Relaxed structures from a DFT study of a P vacancy near the interface of pseudomorphic In0.5Ga0.5As on InP(001)

They can include metastable forms and reference structures, such as a clean host or a free molecule. Learned potentials proposed many of the starting structures, and made any amorphous part.

A periodic cell (As56Ga24In72P39, charge -4, net moment 1 μB), relaxed in r2SCAN:
191
Lattice="11.8138 0 0 0 11.8138 0 0 0 35.5036" pbc="T T T"
As 4.366 1.556 0.74
As 10.272 1.556 0.74
As 1.522 4.328 0.741
As 7.429 4.327 0.742
As 4.366 7.465 0.74
As 10.273 7.462 0.74
As 1.523 10.235 0.744
As 7.428 10.234 0.74
Ga 2.948 2.946 2.211
Ga 8.853 2.943 2.213
In 5.899 5.898 2.182
In 11.807 5.898 2.18
Ga 2.947 8.851 2.214
Ga 8.855 8.851 2.211
In 5.9 11.805 2.179
In 11.805 11.804 2.182
As 1.595 1.452 3.673
As 7.501 1.45 3.676
As 4.296 4.437 3.675
As 10.203 4.437 3.673
As 1.594 7.357 3.676
As 7.502 7.359 3.674
As 4.297 10.345 3.673
As 10.202 10.343 3.675
In 11.812 2.95 5.13
In 5.906 2.952 5.13
In -0.001 8.859 5.131
In 5.905 8.857 5.131
Ga 2.953 5.904 5.151
Ga 8.858 5.903 5.152
Ga 2.951 11.81 5.152
Ga 8.861 11.811 5.151
As 4.316 1.472 6.612
As 10.223 1.472 6.614
As 1.585 4.431 6.613
As 7.491 4.429 6.615
As 4.316 7.379 6.614
As 10.224 7.379 6.613
As 1.585 10.336 6.615
As 7.492 10.338 6.613
In 0.004 0.005 8.098
In 5.911 0.005 8.099
Ga 2.956 2.958 8.076
Ga 8.867 2.959 8.078
In 0.004 5.912 8.1
In 5.91 5.911 8.098
Ga 2.96 8.866 8.079
Ga 8.864 8.865 8.076
As 1.598 1.492 9.56
As 7.506 1.493 9.56
As 4.313 4.426 9.559
As 10.22 4.427 9.562
As 1.6 7.4 9.562
As 7.505 7.399 9.559
As 4.314 10.334 9.562
As 10.219 10.333 9.559
Ga 2.963 0.012 11.024
Ga 8.866 0.01 11.027
In 0.008 2.965 11.047
In 5.914 2.964 11.048
Ga 2.96 5.915 11.027
Ga 8.87 5.921 11.024
In 0.007 8.873 11.049
In 5.915 8.87 11.048
As 4.325 1.469 12.505
As 10.231 1.47 12.502
As 1.594 4.457 12.506
As 7.502 4.462 12.501
As 4.325 7.375 12.503
As 10.232 7.377 12.505
As 1.595 10.369 12.501
As 7.5 10.364 12.506
Ga 8.869 2.969 13.949
Ga 2.959 8.871 13.949
In 0.012 0.019 14.019
In 5.914 0.011 14.022
Ga 2.962 2.963 13.953
In 0.011 5.923 14.02
In 5.917 5.92 14.021
Ga 8.873 8.876 13.952
As 7.519 1.526 15.44
As 4.311 4.405 15.442
As 10.223 4.407 15.442
As 1.613 7.429 15.445
As 7.517 7.436 15.444
As 4.305 10.313 15.441
As 10.229 10.313 15.439
As 1.607 1.531 15.451
Ga 2.947 0.002 16.896
Ga 8.877 0.013 16.884
Ga 2.957 5.904 16.901
Ga 8.877 5.926 16.886
In 0.014 2.986 16.987
In 5.904 2.955 16.966
In 0.02 8.88 16.971
In 5.909 8.876 16.972
As 4.353 1.383 18.372
As 10.295 1.378 18.372
As 1.557 4.547 18.415
As 7.457 4.542 18.354
As 4.356 7.296 18.372
As 10.295 7.291 18.37
As 1.55 10.449 18.396
As 7.461 10.458 18.359
In 8.876 2.966 19.928
In 8.894 8.888 19.941
In 0.007 0.014 20.047
In 2.907 2.888 20.006
In 5.902 5.906 19.98
In 0.048 5.987 20.05
In 2.955 8.855 19.997
In 5.884 11.8 19.992
P 7.355 1.526 21.392
P 4.418 4.409 21.41
P 10.374 4.412 21.407
P 7.413 7.389 21.391
P 4.435 10.326 21.445
P 1.539 1.373 21.549
P 1.411 7.539 21.546
P 10.364 10.299 21.455
In 8.855 0.02 22.839
In 0.017 2.914 22.9
In 5.877 2.949 22.93
In 2.939 5.95 22.859
In 8.898 5.914 22.888
In 5.923 8.839 22.878
In 0.163 9.244 23.305
In 2.799 11.423 23.27
P 4.408 1.433 24.325
P 10.333 1.452 24.348
P 1.483 4.439 24.347
P 7.391 4.439 24.342
P 4.426 7.394 24.346
P 10.354 7.416 24.32
P 7.391 10.346 24.345
In 2.836 9.207 25.437
In 0.111 11.462 25.447
In 5.903 0.019 25.819
In 2.934 2.894 25.8
In 8.881 2.951 25.801
In 5.88 5.902 25.801
In 0.014 5.964 25.801
In 8.862 8.836 25.816
P 1.397 1.346 27.152
P 1.547 7.511 27.152
P 7.396 1.489 27.296
P 4.398 4.418 27.275
P 10.364 4.436 27.274
P 7.363 7.364 27.293
P 4.423 10.318 27.25
P 10.337 10.35 27.255
In 0.031 2.886 28.667
In 5.888 2.954 28.735
In 8.867 5.895 28.736
In 2.91 5.964 28.667
In 0.005 8.851 28.671
In 5.883 8.868 28.727
In 2.937 11.812 28.67
In 8.871 11.794 28.732
P 4.401 1.471 30.21
P 10.338 1.48 30.216
P 1.475 4.417 30.174
P 7.382 4.417 30.227
P 4.409 7.381 30.216
P 10.344 7.39 30.211
P 1.475 10.324 30.2
P 7.381 10.322 30.233
In 11.81 5.882 31.644
In 8.859 2.938 31.697
In 2.938 2.96 31.678
In 5.892 5.904 31.663
In 2.935 8.856 31.688
In 8.862 8.851 31.696
In 0.002 11.8 31.654
In 5.885 11.804 31.66
P 7.366 1.442 33.173
P 1.466 1.451 33.17
P 4.424 4.441 33.174
P 10.335 4.442 33.174
P 1.46 7.345 33.168
P 7.372 7.353 33.175
P 4.417 10.347 33.177
P 10.341 10.349 33.177
In 5.897 2.943 34.622
In 11.806 2.942 34.621
In 11.808 8.845 34.623
In 5.897 8.852 34.619
In 2.943 5.898 34.671
In 8.852 5.895 34.672
In 2.941 11.807 34.672
In 8.851 11.801 34.67

A periodic cell (As56Ga24In72P39, charge -3), relaxed in r2SCAN:
191
Lattice="11.8138 0 0 0 11.8138 0 0 0 35.5036" pbc="T T T"
As 4.374 1.569 0.75
As 10.283 1.567 0.756
As 1.536 4.335 0.751
As 7.443 4.334 0.756
As 4.375 7.479 0.756
As 10.284 7.477 0.75
As 1.537 10.241 0.757
As 7.442 10.242 0.75
In 5.908 -0.001 2.182
Ga 2.956 2.953 2.221
Ga 8.862 2.952 2.224
In 0.002 5.906 2.183
In 5.908 5.906 2.185
Ga 2.957 8.861 2.226
Ga 8.863 8.859 2.221
In 0.001 11.809 2.187
As 1.603 1.458 3.678
As 7.508 1.458 3.679
As 4.306 4.449 3.679
As 10.213 4.449 3.679
As 1.602 7.365 3.679
As 7.51 7.366 3.678
As 4.308 10.357 3.681
As 10.212 10.354 3.681
In 0.001 2.954 5.13
In 5.907 2.953 5.131
In 0 8.86 5.132
In 5.908 8.861 5.131
Ga 2.954 0.002 5.159
Ga 8.859 0 5.157
Ga 2.953 5.907 5.157
Ga 8.861 5.908 5.159
As 4.318 1.48 6.617
As 10.224 1.479 6.613
As 1.587 4.432 6.615
As 7.494 4.432 6.615
As 4.317 7.385 6.614
As 10.224 7.386 6.617
As 1.587 10.339 6.615
As 7.494 10.339 6.615
In 5.906 0.002 8.099
In 11.812 0.003 8.098
Ga 2.951 2.956 8.079
Ga 8.859 2.955 8.079
In -0.001 5.909 8.1
In 5.905 5.909 8.099
Ga 2.952 8.862 8.079
Ga 8.858 8.863 8.079
As 1.593 1.491 9.551
As 7.501 1.49 9.553
As 4.307 4.424 9.552
As 10.216 4.422 9.551
As 1.594 7.398 9.554
As 7.499 7.398 9.551
As 4.31 10.329 9.551
As 10.213 10.332 9.551
Ga 2.951 0.002 11.015
Ga 8.858 0.004 11.023
In 5.903 2.958 11.045
In 11.811 2.957 11.046
Ga 2.95 5.91 11.023
Ga 8.857 5.91 11.016
In 5.903 8.863 11.047
In 11.809 8.867 11.043
As 4.314 1.458 12.486
As 10.223 1.461 12.492
As 1.585 4.454 12.492
As 7.49 4.458 12.487
As 4.313 7.368 12.494
As 10.221 7.367 12.484
As 1.584 10.365 12.486
As 7.492 10.361 12.492
Ga 2.949 2.951 13.941
Ga 8.855 2.962 13.938
Ga 2.94 8.864 13.942
Ga 8.86 8.863 13.94
In 0.005 0.01 14.015
In 5.9 0.004 14.013
In 5.904 5.912 14.016
In 11.811 5.918 14.011
As 1.595 1.529 15.441
As 7.504 1.523 15.421
As 4.302 4.389 15.423
As 10.207 4.405 15.421
As 1.598 7.423 15.435
As 7.503 7.43 15.43
As 4.286 10.311 15.422
As 10.225 10.296 15.418
Ga 2.939 0.003 16.892
Ga 8.869 0.004 16.852
Ga 2.946 5.891 16.881
Ga 8.862 5.916 16.877
In 5.896 2.95 16.963
In 0.001 2.992 16.973
In 0.002 8.867 16.975
In 5.886 8.872 16.951
As 10.266 1.393 18.333
As 4.359 7.266 18.342
As 7.444 10.458 18.311
As 4.344 1.389 18.369
As 7.446 4.538 18.351
As 1.542 4.553 18.397
As 10.274 7.273 18.366
As 1.541 10.444 18.376
In 8.866 2.967 19.936
In 8.83 8.866 19.908
In 5.917 0.007 19.97
In 11.8 0.041 19.995
In 2.907 2.919 20.002
In 5.896 5.899 19.992
In 2.956 8.829 19.952
In 0.029 5.97 20.06
P 10.284 10.342 21.346
P 7.353 1.538 21.414
P 4.401 4.434 21.436
P 10.374 4.387 21.429
P 7.399 7.374 21.416
P 4.495 10.278 21.352
P 1.531 1.384 21.495
P 1.403 7.546 21.517
In 8.871 0.028 22.858
In 0.026 2.876 22.921
In 8.92 5.922 22.913
In 2.926 5.994 22.893
In 5.899 8.832 22.904
In 5.843 2.937 22.954
In 0.164 9.399 23.107
In 2.754 11.289 23.066
P 4.342 1.352 24.266
P 1.484 4.435 24.347
P 10.421 7.486 24.263
P 7.393 10.343 24.342
P 10.446 1.33 24.406
P 7.389 4.435 24.353
P 4.315 7.516 24.418
In 0.198 11.223 25.626
In 2.759 9.426 25.667
In 5.901 0.034 25.793
In 2.933 2.855 25.776
In 8.937 2.917 25.775
In 5.834 5.936 25.78
In 0.026 5.997 25.779
In 8.872 8.818 25.791
P 1.405 1.33 27.174
P 1.552 7.5 27.195
P 7.408 1.497 27.276
P 4.395 4.399 27.254
P 10.383 4.447 27.252
P 7.368 7.351 27.277
P 10.285 10.287 27.335
P 4.508 10.374 27.347
In 2.962 0.033 28.717
In 0.039 2.897 28.656
In 5.905 2.964 28.72
In 2.924 5.94 28.671
In 8.873 5.883 28.721
In 0.002 8.813 28.721
In 8.85 11.81 28.75
In 5.937 8.852 28.757
P 4.431 1.5 30.241
P 10.346 1.491 30.218
P 1.485 4.41 30.188
P 7.393 4.417 30.232
P 4.421 7.375 30.22
P 10.333 7.364 30.244
P 1.487 10.325 30.212
P 7.4 10.324 30.273
In 8.871 2.944 31.704
In 2.955 2.973 31.699
In 0.008 5.872 31.657
In 5.907 5.907 31.667
In 2.951 8.857 31.691
In 8.883 8.854 31.724
In 0.012 11.808 31.653
In 5.896 11.81 31.678
P 7.381 1.45 33.191
P 1.476 1.457 33.181
P 10.346 4.443 33.197
P 4.442 4.456 33.197
P 1.472 7.347 33.178
P 7.381 7.355 33.194
P 4.428 10.353 33.194
P 10.364 10.362 33.197
In 0.005 2.943 34.632
In 5.912 2.951 34.632
In 0.015 8.852 34.629
In 5.908 8.858 34.629
In 2.949 0 34.68
In 2.956 5.91 34.682
In 8.863 5.901 34.684
In 8.867 11.81 34.68

A periodic cell (As56Ga24In72P39, charge -2, net moment 1 μB), relaxed in r2SCAN:
191
Lattice="11.8138 0 0 0 11.8138 0 0 0 35.5036" pbc="T T T"
As 4.372 1.568 0.754
As 10.283 1.567 0.763
As 1.533 4.335 0.756
As 7.44 4.334 0.761
As 4.371 7.478 0.763
As 10.281 7.477 0.754
As 1.533 10.241 0.759
As 7.44 10.242 0.756
In 5.907 -0.001 2.19
Ga 2.954 2.953 2.227
Ga 8.861 2.952 2.231
In 0 5.906 2.19
In 5.907 5.906 2.193
Ga 2.952 8.861 2.232
Ga 8.861 8.859 2.227
In 0.002 11.811 2.195
As 1.603 1.459 3.682
As 7.507 1.458 3.681
As 4.304 4.447 3.681
As 10.212 4.449 3.681
As 1.6 7.365 3.682
As 7.509 7.366 3.681
As 4.305 10.356 3.682
As 10.211 10.353 3.682
In 0 2.954 5.133
In 5.906 2.953 5.134
In 5.907 8.861 5.133
In 11.813 8.86 5.135
Ga 2.954 0.001 5.162
Ga 8.859 -0.001 5.16
Ga 2.952 5.907 5.16
Ga 8.86 5.907 5.161
As 4.319 1.479 6.617
As 10.224 1.478 6.613
As 1.587 4.431 6.615
As 7.494 4.431 6.615
As 4.318 7.384 6.613
As 10.224 7.384 6.617
As 1.587 10.338 6.615
As 7.494 10.338 6.615
In 5.907 0.001 8.098
In 11.812 0.002 8.095
Ga 2.952 2.956 8.078
Ga 8.86 2.954 8.077
In 0 5.908 8.098
In 5.905 5.909 8.096
Ga 2.954 8.861 8.077
Ga 8.859 8.862 8.078
As 1.594 1.49 9.548
As 10.217 4.421 9.55
As 7.5 7.396 9.549
As 4.311 10.328 9.549
As 10.216 10.331 9.549
As 7.503 1.488 9.551
As 4.309 4.424 9.55
As 1.597 7.395 9.55
Ga 2.951 0.002 11.009
Ga 8.86 0.003 11.017
In -0.001 2.955 11.04
In 5.906 2.957 11.037
Ga 2.953 5.91 11.017
Ga 8.859 5.909 11.011
In 0.001 8.866 11.035
In 5.905 8.862 11.04
As 4.315 1.458 12.478
As 10.226 1.459 12.489
As 1.587 4.452 12.488
As 7.494 4.455 12.483
As 4.316 7.369 12.49
As 10.225 7.368 12.478
As 1.587 10.363 12.482
As 7.494 10.358 12.487
Ga 2.953 2.951 13.93
Ga 8.858 2.959 13.93
Ga 2.948 8.869 13.934
Ga 8.865 8.861 13.929
In 0.003 0.002 14.005
In 5.9 0.003 13.998
In 5.907 5.911 14.002
In 11.812 5.916 13.998
As 1.605 1.516 15.425
As 7.5 1.52 15.412
As 4.306 4.391 15.415
As 10.209 4.403 15.416
As 1.596 7.429 15.421
As 7.513 7.424 15.418
As 4.3 10.307 15.424
As 10.215 10.298 15.421
Ga 8.85 0.002 16.849
Ga 2.949 5.904 16.85
Ga 2.951 0.002 16.878
In 0.005 2.971 16.94
In 5.904 2.954 16.948
Ga 8.862 5.912 16.867
In 5.915 8.871 16.939
In 11.812 8.863 16.96
As 10.247 1.4 18.315
As 1.544 4.548 18.346
As 4.386 7.26 18.316
As 7.45 10.451 18.343
As 4.366 1.383 18.361
As 7.45 4.536 18.352
As 10.262 7.278 18.362
As 1.543 10.443 18.358
In 11.778 0.036 19.943
In 2.945 2.966 19.937
In 8.857 2.96 19.937
In 2.985 8.828 19.894
In 8.851 8.869 19.939
In 5.909 0.001 19.991
In 0.001 5.913 19.998
In 5.91 5.905 19.987
P 1.469 1.491 21.379
P 7.387 1.502 21.438
P 4.432 4.422 21.437
P 10.344 4.399 21.439
P 1.465 7.439 21.396
P 7.366 7.409 21.438
P 4.423 10.312 21.381
P 10.36 10.314 21.385
In 0.009 2.896 22.917
In 2.942 5.969 22.881
In 8.908 5.957 22.916
In 5.85 8.87 22.918
In 2.592 11.461 22.904
In 8.919 11.807 22.878
In 5.855 2.906 22.953
In 0.353 9.239 22.958
P 4.289 1.332 24.246
P 10.472 7.516 24.244
P 1.482 4.437 24.342
P 7.39 10.345 24.341
P 10.518 1.282 24.429
P 7.388 4.435 24.357
P 4.244 7.558 24.432
In 5.856 0.011 25.769
In 2.963 2.898 25.769
In 8.934 2.877 25.774
In 5.835 5.975 25.778
In 11.802 5.959 25.768
In 8.913 8.847 25.768
In 0.392 11.404 25.83
In 2.577 9.237 25.857
P 1.487 1.457 27.29
P 7.379 1.465 27.254
P 4.422 4.421 27.255
P 10.349 4.432 27.253
P 1.46 7.383 27.306
P 7.388 7.388 27.254
P 10.348 10.318 27.299
P 4.431 10.352 27.305
In 0.005 2.948 28.722
In 5.919 2.961 28.72
In 2.951 5.898 28.732
In 8.851 5.892 28.72
In 5.913 8.86 28.731
In 8.861 11.807 28.727
In 2.99 0.036 28.775
In 11.776 8.819 28.777
P 10.329 1.486 30.224
P 1.482 4.414 30.236
P 7.39 4.419 30.233
P 4.429 7.385 30.226
P 1.483 10.327 30.224
P 7.393 10.326 30.239
P 4.455 1.512 30.262
P 10.302 7.357 30.263
In 8.864 2.948 31.717
In 2.955 2.96 31.732
In 0 5.891 31.689
In 5.906 5.906 31.679
In 2.952 8.86 31.708
In 8.851 8.856 31.733
In 0.003 11.809 31.668
In 5.918 11.811 31.689
P 1.469 1.448 33.193
P 7.385 1.453 33.203
P 10.341 4.444 33.203
P 4.44 4.458 33.203
P 1.472 7.358 33.191
P 7.37 7.355 33.204
P 4.435 10.357 33.192
P 10.347 10.36 33.193
In 0.001 2.945 34.644
In 5.909 2.952 34.644
In 0.003 8.86 34.638
In 5.901 8.859 34.644
In 2.953 5.911 34.696
In 8.859 5.903 34.696
In 2.951 11.809 34.69
In 8.867 11.811 34.696

A periodic cell (As56Ga24In72P39, charge -2, net moment 1 μB), relaxed in r2SCAN:
191
Lattice="11.8138 0 0 0 11.8138 0 0 0 35.5036" pbc="T T T"
As 4.375 1.567 0.746
As 10.281 1.565 0.746
As 1.534 4.333 0.747
As 7.441 4.332 0.745
As 4.375 7.474 0.745
As 10.282 7.472 0.746
As 1.535 10.238 0.743
As 7.441 10.24 0.746
Ga 2.955 2.951 2.22
Ga 8.861 2.95 2.219
In 0.001 5.903 2.184
In 5.908 5.903 2.182
Ga 2.956 8.859 2.219
Ga 8.862 8.857 2.219
In 0 11.807 2.181
In 5.908 11.811 2.183
As 1.601 1.456 3.674
As 7.509 1.458 3.676
As 4.306 4.447 3.676
As 10.212 4.446 3.676
As 1.603 7.365 3.675
As 7.509 7.364 3.675
As 4.306 10.354 3.676
As 10.212 10.352 3.677
In 0.001 2.952 5.13
In 5.907 2.953 5.13
In 0.001 8.859 5.131
In 5.908 8.86 5.13
Ga 2.954 0 5.157
Ga 8.861 0 5.157
Ga 2.953 5.907 5.157
Ga 8.861 5.906 5.157
As 4.318 1.479 6.616
As 10.225 1.478 6.615
As 1.587 4.431 6.615
As 7.494 4.431 6.616
As 4.317 7.385 6.616
As 10.225 7.385 6.616
As 1.588 10.338 6.616
As 7.494 10.338 6.615
In 0 0.003 8.1
In 5.907 0.003 8.1
Ga 2.953 2.956 8.081
Ga 8.86 2.956 8.081
In 0 5.91 8.101
In 5.906 5.909 8.099
Ga 2.953 8.863 8.081
Ga 8.86 8.863 8.08
As 1.595 1.49 9.557
As 7.501 1.491 9.557
As 4.309 4.425 9.557
As 10.216 4.425 9.556
As 1.594 7.399 9.559
As 7.501 7.397 9.556
As 4.31 10.331 9.556
As 10.215 10.333 9.556
Ga 2.953 0.003 11.023
Ga 8.859 0.006 11.024
In -0.001 2.959 11.046
In 5.905 2.959 11.048
Ga 2.952 5.912 11.024
Ga 8.858 5.912 11.023
In 5.905 8.864 11.046
In 11.811 8.87 11.049
As 4.316 1.463 12.498
As 10.223 1.465 12.498
As 1.586 4.455 12.498
As 7.492 4.458 12.499
As 4.316 7.371 12.499
As 10.222 7.371 12.496
As 1.586 10.365 12.5
As 7.493 10.362 12.497
Ga 2.949 2.958 13.948
Ga 8.859 2.963 13.946
Ga 2.946 8.863 13.949
Ga 8.858 8.867 13.946
In 0.005 0.019 14.019
In 5.905 0.006 14.015
In 0 5.919 14.013
In 5.904 5.915 14.02
As 7.509 1.52 15.435
As 4.299 4.399 15.439
As 10.212 4.407 15.435
As 1.603 7.418 15.446
As 7.502 7.434 15.443
As 4.291 10.314 15.432
As 10.223 10.304 15.427
As 1.593 1.539 15.454
Ga 2.939 0.007 16.887
Ga 8.875 0.007 16.867
Ga 2.945 5.893 16.904
Ga 8.864 5.92 16.878
In 0.005 3.003 16.991
In 5.897 2.953 16.96
In 0.007 8.873 16.965
In 5.885 8.873 16.962
As 7.449 10.457 18.333
As 4.34 1.392 18.368
As 10.286 1.384 18.357
As 7.446 4.542 18.35
As 1.542 4.559 18.443
As 4.341 7.29 18.369
As 10.287 7.281 18.366
As 1.542 10.448 18.379
In 8.876 2.974 19.918
In 8.851 8.865 19.906
In 0.01 0.028 20.017
In 5.905 0.012 19.963
In 2.907 2.892 20.02
In 5.889 5.902 19.976
In 2.939 8.858 19.979
In 0.033 6.01 20.082
P 7.347 1.551 21.39
P 4.393 4.439 21.428
P 10.386 4.39 21.418
P 7.409 7.37 21.395
P 4.493 10.292 21.387
P 10.293 10.343 21.378
P 1.55 1.344 21.555
P 1.392 7.597 21.582
In 8.833 0.04 22.836
In 0.035 2.891 22.911
In 5.863 2.966 22.924
In 8.901 5.896 22.881
In 2.921 5.985 22.887
In 5.935 8.826 22.886
In 0.002 9.301 23.211
In 2.905 11.382 23.167
P 4.412 1.416 24.312
P 1.485 4.436 24.348
P 7.391 4.436 24.35
P 10.35 7.417 24.316
P 7.396 10.344 24.343
P 10.375 1.396 24.361
P 4.386 7.455 24.377
In 2.895 9.329 25.542
In 0.033 11.32 25.506
In 5.934 0.037 25.819
In 2.926 2.868 25.789
In 8.913 2.943 25.794
In 5.854 5.908 25.798
In 0.035 5.979 25.798
In 8.835 8.811 25.82
P 1.39 1.278 27.107
P 1.567 7.539 27.139
P 7.417 1.505 27.295
P 4.389 4.398 27.261
P 10.386 4.442 27.26
P 7.356 7.337 27.298
P 10.293 10.29 27.307
P 4.494 10.363 27.309
In 0.036 2.857 28.633
In 2.942 0.007 28.692
In 5.896 2.961 28.736
In 8.879 5.88 28.739
In 2.921 5.965 28.654
In 0.021 8.828 28.701
In 5.914 8.849 28.757
In 8.864 11.808 28.753
P 1.482 4.401 30.141
P 4.41 1.481 30.215
P 10.353 1.482 30.217
P 7.391 4.414 30.232
P 4.41 7.375 30.219
P 10.349 7.375 30.221
P 1.486 10.322 30.209
P 7.396 10.321 30.249
In 0.01 5.862 31.636
In 8.871 2.94 31.705
In 2.95 2.973 31.68
In 5.903 5.905 31.668
In 2.946 8.855 31.7
In 8.883 8.851 31.712
In 0.014 11.803 31.662
In 5.891 11.807 31.666
P 7.376 1.444 33.177
P 1.478 1.46 33.171
P 4.435 4.449 33.181
P 10.349 4.443 33.182
P 1.466 7.335 33.166
P 7.382 7.356 33.18
P 4.428 10.352 33.185
P 10.358 10.356 33.188
In 0.005 2.944 34.629
In 5.909 2.947 34.624
In 0.01 8.842 34.623
In 5.909 8.856 34.626
In 2.951 0.002 34.676
In 2.953 5.904 34.678
In 8.864 5.9 34.677
In 8.862 11.806 34.677

A periodic cell (As56Ga24In72P39, charge -1), relaxed in r2SCAN:
191
Lattice="11.8138 0 0 0 11.8138 0 0 0 35.5036" pbc="T T T"
As 4.369 1.564 0.755
As 10.28 1.564 0.767
As 1.531 4.333 0.758
As 7.437 4.332 0.763
As 4.37 7.475 0.766
As 10.281 7.475 0.755
As 1.53 10.238 0.76
As 7.438 10.239 0.758
Ga 2.952 2.949 2.23
Ga 8.858 2.95 2.235
In 5.905 5.903 2.198
In 11.812 5.904 2.194
Ga 2.949 8.858 2.235
Ga 8.859 8.857 2.23
In 0 11.808 2.2
In 5.904 11.811 2.194
As 1.601 1.457 3.684
As 7.505 1.456 3.683
As 4.302 4.444 3.683
As 10.21 4.447 3.683
As 1.598 7.363 3.684
As 7.508 7.364 3.683
As 4.303 10.354 3.683
As 10.209 10.351 3.684
In -0.001 2.953 5.134
In 5.905 2.952 5.135
In 5.906 8.86 5.133
In 11.811 8.858 5.136
Ga 2.953 0 5.163
Ga 2.951 5.905 5.161
Ga 8.859 5.906 5.162
Ga 8.858 11.812 5.161
As 4.317 1.478 6.619
As 10.223 1.478 6.614
As 1.586 4.429 6.617
As 7.493 4.429 6.616
As 4.317 7.384 6.614
As 10.223 7.384 6.619
As 1.586 10.336 6.616
As 7.493 10.336 6.617
In 5.906 0.001 8.097
In 11.812 0.002 8.093
Ga 2.952 2.955 8.078
Ga 8.86 2.954 8.076
In 0 5.908 8.096
In 5.906 5.908 8.094
Ga 2.953 8.861 8.075
Ga 8.859 8.862 8.078
As 1.593 1.487 9.55
As 7.503 1.488 9.552
As 4.309 4.425 9.552
As 10.216 4.423 9.551
As 1.597 7.395 9.551
As 7.5 7.395 9.551
As 4.309 10.329 9.551
As 10.216 10.333 9.55
Ga 2.951 0.002 11.01
Ga 8.861 0.004 11.014
In -0.001 2.957 11.034
In 5.907 2.958 11.032
Ga 2.954 5.911 11.014
Ga 8.86 5.911 11.01
In 0.003 8.867 11.03
In 5.906 8.864 11.034
As 4.315 1.461 12.48
As 10.226 1.463 12.489
As 1.588 4.452 12.487
As 7.495 4.454 12.484
As 4.317 7.372 12.49
As 10.227 7.374 12.479
As 1.589 10.36 12.489
As 7.496 10.359 12.486
Ga 2.954 2.954 13.924
Ga 8.86 2.961 13.926
Ga 2.953 8.868 13.934
Ga 8.866 8.866 13.924
In 0.002 0.005 14
In 5.902 0.005 13.988
In 0.001 5.918 13.989
In 5.909 5.913 13.995
As 1.606 1.518 15.426
As 7.5 1.52 15.411
As 4.307 4.392 15.413
As 10.211 4.41 15.414
As 1.6 7.425 15.424
As 7.519 7.424 15.415
As 4.306 10.311 15.426
As 10.213 10.305 15.424
Ga 8.85 0.008 16.844
Ga 2.956 5.903 16.845
Ga 2.954 0.005 16.869
In 0.006 2.978 16.926
In 5.907 2.958 16.939
Ga 8.864 5.915 16.862
In 0 8.866 16.949
In 5.925 8.872 16.927
As 10.237 1.42 18.309
As 1.546 4.548 18.348
As 4.406 7.25 18.309
As 7.457 10.448 18.349
As 4.37 1.386 18.358
As 7.453 4.538 18.351
As 10.266 7.282 18.361
As 1.545 10.444 18.352
In 11.77 0.049 19.905
In 2.958 2.971 19.926
In 8.852 2.972 19.941
In 2.999 8.82 19.855
In 8.855 8.862 19.935
In 5.918 0.01 19.978
In 5.922 5.902 19.989
In 11.81 5.908 19.987
P 1.441 1.512 21.359
P 7.391 1.498 21.442
P 4.433 4.423 21.44
P 10.351 4.402 21.446
P 1.503 7.418 21.373
P 7.369 7.417 21.445
P 4.445 10.285 21.36
P 10.353 10.346 21.373
In 2.584 11.451 22.746
In 0.397 9.262 22.809
In 8.915 0.004 22.899
In 0.001 2.901 22.939
In 5.837 2.885 22.937
In 2.958 5.962 22.9
In 8.935 5.984 22.904
In 5.853 8.861 22.94
P 4.239 1.283 24.234
P 10.531 7.574 24.236
P 1.484 4.439 24.347
P 7.39 4.438 24.343
P 7.391 10.345 24.347
P 10.514 1.287 24.447
P 4.245 7.556 24.45
In 2.951 2.887 25.772
In 8.923 2.886 25.783
In 0 5.971 25.774
In 5.842 5.968 25.785
In 8.925 8.86 25.773
In 5.841 11.81 25.773
In 2.582 9.212 25.902
In 0.359 11.437 25.894
P 7.364 1.465 27.244
P 4.423 4.408 27.245
P 10.346 4.445 27.243
P 7.4 7.389 27.244
P 1.491 1.462 27.314
P 1.455 7.378 27.329
P 10.34 10.316 27.325
P 4.422 10.351 27.317
In 8.844 0.002 28.739
In 5.915 2.958 28.729
In 11.806 2.958 28.732
In 2.958 5.885 28.742
In 8.85 5.893 28.73
In 5.916 8.85 28.734
In 2.99 0.034 28.803
In 11.772 8.817 28.806
P 10.322 1.488 30.223
P 1.48 4.412 30.238
P 7.388 4.418 30.231
P 4.432 7.378 30.224
P 1.481 10.325 30.235
P 7.386 10.323 30.238
P 4.456 1.512 30.27
P 10.296 7.353 30.273
In 8.859 2.948 31.727
In 2.951 2.958 31.743
In -0.001 5.888 31.7
In 5.906 5.902 31.687
In 2.953 8.853 31.716
In 8.845 8.856 31.742
In 5.916 11.807 31.701
In 11.809 11.811 31.677
P 1.464 1.446 33.195
P 7.383 1.45 33.205
P 10.339 4.441 33.206
P 4.437 4.456 33.205
P 1.472 7.355 33.193
P 7.367 7.352 33.207
P 4.433 10.352 33.194
P 10.341 10.359 33.194
In 5.906 2.949 34.65
In 0.001 8.858 34.641
In 11.812 2.942 34.652
In 2.952 5.907 34.703
In 8.858 5.901 34.703
In 5.899 8.855 34.652
In 2.949 11.805 34.695
In 8.864 11.809 34.704
